Task: estimate the r²SCAN result for ordered Sn-for-Si substitution (1 per 8 Si sites) in elemental silicon (Si) (Fd-3m, No. 227) (cell formula Si7Sn, SG P-43m, charge 0, tensile axis [111], other σij = 0).
Answer: d(Si–Si) (most elongated Si–Si bond, tensile strain ε = 12.5%) 2.641 angstrom, d(Si–Si) (most elongated Si–Si bond, tensile strain ε = 15%) 2.716 angstrom, d(Si–Si) (most elongated Si–Si bond, tensile strain ε = 17.5%) 2.801 angstrom, d(Si–Si) (most elongated Si–Si bond, tensile strain ε = 20%) 2.895 angstrom and d(Si–Si) (most elongated Si–Si bond, tensile strain ε = 22.5%) 2.995 angstrom